Simulation summary

Task: estimate the rev-vdW-DF2 result for the reaction CCHCHCHC* → CHCHC* + CHC* on Rh(211) precovered with 5.6 O per nm² (1.07 nm² cell) (remark: the layer rearranges into a higher form than its reference, and a lower one may exist; the search may have missed a lower arrangement of the layer).
Answer: C-C distance in the transition state (breaking bond) 2.27 Å, magnitude of the transition state's imaginary frequency (rigid slab) 233 cm-1, net Bader charge on the adsorbate in the transition state -0.72 e and zero-point correction to the forward barrier -0.12 eV